DFT results

Calculations on the Mg$_{\mathrm{Si}}$-Ga$_{\mathrm{Si}}$ associate in α-quartz SiO$_{2}$ (P3$_{2}$21, No. 154) (0 charge state, S = 1/2, symmetry close to C1) with PBEsol on HSE06 geometries yield a net spin on all the Ga atoms of 0.00 electrons, a net spin on all the Mg atoms of 0.00 electrons, a net spin on all the O atoms of 1.00 electrons and a net spin on all the Si atoms of 0.01 electrons.